Simulation summary

With r2SCAN+rVV10, we obtain for a C atom (in a molecule with no bond to the surface; bonded to H and 2 C) of intact adsorbed 2,2,6,6-tetramethyl-3,5-heptanedione (enol) on hydroxylated (0001) surface of α-Al<sub>2</sub>O<sub>3</sub> with a bridging OH density of 15.3 nm⁻² (θ = 0.73 nm⁻²) a carbon–hydrogen bond length of 1.08 Å, a shortest C–C bond of 1.37 Å, a longest C-C bond distance of 1.43 Å and a height along the surface normal, measured from the adsorbate-free slab's topmost heavy atom of 3.8 Å.
With r2SCAN+rVV10, we obtain for a C atom (bonded to H and 2 C; one of 5 alike) of intact adsorbed aniline on clean Si<sub>0.5</sub>Ge<sub>0.5</sub>(100)-p(2×2) with buckled dimers (θ = 0.82 nm⁻²) (remark: one random arrangement of the alloy) a carbon–hydrogen bond length of 1.08 Å, a bonded C–C distance of 1.39 Å and a height along the surface normal, measured from the adsorbate-free slab's topmost heavy atom of 3.6 Å.
Calculations on a C atom (in C4H10O2Sb; bonded to 2 H, O and C; one of 2 alike) of the adsorbed product of the step Si-H* + Sb(OEt)3 → Si-Sb(OEt)2* + EtOH on Si(100)-(2×1), with one H on each dimer atom (coverage 0.85 per nm²) with r2SCAN+rVV10 (remark: the product may have lower forms) yield a carbon–hydrogen bond length of 1.10 Å, a carbon–oxygen bond length of 1.42 Å, a bonded C–C distance of 1.51 Å and a height along the surface normal, measured from the adsorbate-free slab's topmost heavy atom of 3.2 Å.
With r2SCAN+rVV10, we obtain for a C atom (bonded to H and 2 C, and to Hf of the surface) of intact adsorbed MgCp2 on fluorinated m-HfO<sub>2</sub>(-111) at a coverage of 18.3 F atoms nm⁻² (θ = 0.76 nm⁻²) (remark: the surface is metastable, as it has a lower form; partly dissociated, with a bond stretched by over 18%; a bond of the surface opens) a carbon–hydrogen bond length of 1.09 Å, a shortest C–C bond of 1.44 Å, a longest C-C bond distance of 1.49 Å, a r(C_ads–Hf_surf) of 2.30 Å and a height along the surface normal, measured from the adsorbate-free slab's topmost heavy atom of 1.3 Å.
Calculations on a C atom (in C5HF6O2; bonded to H and 2 C) of reacted hexafluoroacetylacetone (enol) (split into C5HF6O2 (on In) and H (on O)) on (111) facet of In<sub>2</sub>O<sub>3</sub> in the bixbyite structure, hydroxylated to 3.4 bridging OH per nm² (θ = 0.56 nm⁻²) with r2SCAN+rVV10 (remark: other products may be lower) yield a carbon–hydrogen bond length of 1.08 Å, a shortest C–C bond of 1.39 Å, a longest C-C bond distance of 1.40 Å and a height along the surface normal, measured from the adsorbate-free slab's topmost heavy atom of 1.7 Å.
With r2SCAN+rVV10, we obtain for a C atom (in C2H4O; bonded to 3 H and C) of reacted MeCHO (turned into C3H7O (with CH3 from the slab, on Si)) on amorphous SiO<sub>2</sub> bearing 2.1 trimethylsiloxy (OSiMe3) groups and 2.1 OH per nm² (θ = 0.69 nm⁻²) (remark: one small patch, and a learned potential made the glass; the surface is metastable, as it has a lower form; other products may be lower) a carbon–hydrogen bond length of 1.09 Å, a bonded C–C distance of 1.52 Å and a height along the surface normal, measured from the adsorbate-free slab's topmost heavy atom of 1.9 Å.
With r2SCAN+rVV10, we obtain for a C atom (in C3H9Si; bonded to 3 H and Si; one of 3 alike) of reacted SiMe3Cl (split into C3H9Si (on O) and Cl (on Ga)) on hydroxylated (010) face of beta-Ga<sub>2</sub>O<sub>3</sub> bearing 5.8 terminal and 5.8 bridging OH groups per square nanometer (θ = 0.73 nm⁻²) (remark: other products may be lower) a carbon–hydrogen bond length of 1.09 Å, a carbon–silicon bond length of 1.85 Å and a height along the surface normal, measured from the adsorbate-free slab's topmost heavy atom of 2.1 Å.
With r2SCAN+rVV10, we obtain for a C atom (bonded to H and 2 C; one of 3 alike) of intact adsorbed ZrCp(NMe2)3 on hydroxylated (-111) surface of monoclinic ZrO<sub>2</sub> with 4.5 bridging OH groups per nm² (θ = 0.75 nm⁻²) (remark: partly dissociated, with a bond stretched by over 18%; a bond of the surface opens) a carbon–hydrogen bond length of 1.08 Å, a shortest C–C bond of 1.40 Å, a longest C-C bond distance of 1.42 Å and a height along the surface normal, measured from the adsorbate-free slab's topmost heavy atom of 2.5 Å.
With r2SCAN+rVV10, we obtain for a C atom (bonded to 3 H and Al, and to Ta of the surface) of intact adsorbed AlMe2(OiPr) on bare cubic TaN(100), distorted (coverage 0.65 per nm²) (remark: the thin slab distorts; the surface is metastable, as it has a lower form) a carbon–hydrogen bond length of 1.10 Å, a carbon–aluminum bond length of 2.02 Å, a r(C_ads–Ta_surf) of 2.59 Å and a height along the surface normal, measured from the adsorbate-free slab's topmost heavy atom of 2.0 Å.
With r2SCAN+rVV10, we obtain for a C atom (in CH3; bonded to 3 H, and to Ge of the surface) of the adsorbed product of the step InMe3 → InMe2* + Me* on bare Ge(100) slab with p(2×2) dimer buckling (θ = 0.78 nm⁻²) (remark: the product may have lower forms) a carbon–hydrogen bond length of 1.09 Å, a r(C_ads–Ge_surf) of 1.97 Å and a height along the surface normal, measured from the adsorbate-free slab's topmost heavy atom of 1.4 Å.
With r2SCAN+rVV10, we obtain for a C atom (in C3H9Sn; bonded to 3 H and Sn; one of 3 alike) of the adsorbed product of the step O-H* + SnMe4 → O-SnMe3* + CH4 on hydroxylated wurtzite ZnO(0001), with 5.6 bridging OH per nm² (coverage 0.92 per nm²) (remark: the slab has an unscreened polarization field; the product may have lower forms) a carbon–hydrogen bond length of 1.09 Å, a carbon–tin bond length of 2.15 Å and a height along the surface normal, measured from the adsorbate-free slab's topmost heavy atom of 2.8 Å.
With r2SCAN+rVV10, we obtain for a C atom (in C6H14NSi; bonded to H, N and 2 C; one of 2 alike) of reacted SiH3(NiPr2) (split into C6H14NSi (on Pt) and 3 × H (on Pt)) on clean Pt(111) surface (θ = 0.94 nm⁻²) (remark: other products may be lower) a carbon–hydrogen bond length of 1.09 Å, a carbon–nitrogen bond length of 1.48 Å, a bonded C–C distance of 1.53 Å and a height along the surface normal, measured from the adsorbate-free slab's topmost heavy atom of 4.2 Å.
Calculations on a C atom (bonded to 3 H and N; one of 3 alike) of intact adsorbed AlH3(NMe3) on clean Cu(111) surface (θ = 1.14 nm⁻²) with r2SCAN+rVV10 (remark: at best metastable, as a reacted form is lower) yield a carbon–hydrogen bond length of 1.09 Å, a carbon–nitrogen bond length of 1.48 Å and a height along the surface normal, measured from the adsorbate-free slab's topmost heavy atom of 4.4 Å.
With r2SCAN+rVV10, we obtain for a C atom (bonded to 2 H and 2 C; one of 2 alike) of intact adsorbed BuOH on bare Co(0001) (coverage 1.19 per nm²) a carbon–hydrogen bond length of 1.10 Å, a bonded C–C distance of 1.52 Å and a height along the surface normal, measured from the adsorbate-free slab's topmost heavy atom of 3.5 Å.
With r2SCAN+rVV10, we obtain for a C atom (bonded to H and 2 C; one of 4 alike) of intact adsorbed MgCp2 on pristine GaN (10-10) facet (θ = 1.01 nm⁻²) (remark: partly dissociated, with a bond stretched by over 18%) a carbon–hydrogen bond length of 1.08 Å, a shortest C–C bond of 1.39 Å, a longest C-C bond distance of 1.43 Å and a height along the surface normal, measured from the adsorbate-free slab's topmost heavy atom of 2.6 Å.
With r2SCAN+rVV10, we obtain for a C atom (bonded to H and 2 C; one of 2 alike) of intact adsorbed pyridine on bare 4H-polytype SiC(11-20) (θ = 0.93 nm⁻²) a carbon–hydrogen bond length of 1.08 Å, a shortest C–C bond of 1.33 Å, a longest C-C bond distance of 1.50 Å and a height along the surface normal, measured from the adsorbate-free slab's topmost heavy atom of 2.5 Å.
With r2SCAN+rVV10, we obtain for a C atom (bonded to 2 H, N and C) of intact adsorbed HNEtMe on bare Ru(0001) (coverage 0.99 per nm²) a carbon–hydrogen bond length of 1.10 Å, a carbon–nitrogen bond length of 1.49 Å, a bonded C–C distance of 1.51 Å and a height along the surface normal, measured from the adsorbate-free slab's topmost heavy atom of 3.0 Å.
Calculations on a C atom (in C6H14O3V; bonded to 3 H and C; one of 4 alike) of the adsorbed product of the step N-H* + VO(OiPr)3 → N-VO(OiPr)2* + iPrOH on β-Si<sub>3</sub>N<sub>4</sub> (0001) with surface densities of 6.0 nm⁻² for NH<sub>2</sub> and 6.0 nm⁻² for NH (θ = 0.67 nm⁻²) with r2SCAN+rVV10 (remark: the product may have lower forms) yield a carbon–hydrogen bond length of 1.09 Å, a bonded C–C distance of 1.52 Å and a height along the surface normal, measured from the adsorbate-free slab's topmost heavy atom of 3.3 Å.
With r2SCAN+rVV10, we obtain for a C atom (in C6H5CoO; bonded to H, 2 C and Co; one of 5 alike) of the adsorbed product of the step CoCp(CO)2 → Co(C5H5)(CO)* + CO* on clean Ni(111) surface (θ = 1.20 nm⁻²) (remark: the product may have lower forms) a carbon–hydrogen bond length of 1.08 Å, a shortest C–C bond of 1.42 Å, a longest C-C bond distance of 1.43 Å, a carbon–cobalt bond length of 2.10 Å and a height along the surface normal, measured from the adsorbate-free slab's topmost heavy atom of 3.1 Å.
With r2SCAN+rVV10, we obtain for a C atom (in C5H5; bonded to H and 2 C, and to 2 Mo of the surface; one of 4 alike) of the adsorbed product of the step CoCp2 → Co(C5H5)* + C5H5* on clean Mo(110) surface (θ = 0.89 nm⁻²) (remark: the product may have lower forms) a carbon–hydrogen bond length of 1.08 Å, a shortest C–C bond of 1.48 Å, a longest C-C bond distance of 1.49 Å, a d<sub>min</sub>(C_ads–Mo_surf) of 2.34 Å, a maximum C–Mo bond distance to the substrate of 2.52 Å and a height along the surface normal, measured from the adsorbate-free slab's topmost heavy atom of 2.0 Å.